DFT results

## Rb2CuBr5 in I4mm, (100) surface
r²SCAN+rVV10 results
ionization potential: 6.31 eV

## Sc3Se4 in Cmmm
r²SCAN results
shear modulus: 46 GPa
Young's modulus: 111 GPa